Computed values

compound & symmetry & system & theory & computed maximum gap around the Fermi energy [eV] & computed ε(lowest unoccupied) − ε(highest occupied) [eV] \\
\hline
Bi1 Ge1 Sb1 Te4 & - & Pb incorporated on the Bi sublattice in a sheet, 1 of 4 replaced & LDA & 0.767 & 0.000 \\
Sr$_{2}$SnSe$_{4}$ & Ama2 & $\mathrm{Cl_{Se}}$ (4-fold site), 1/16 substitution & HSE06 & 1.685 & 0.000 \\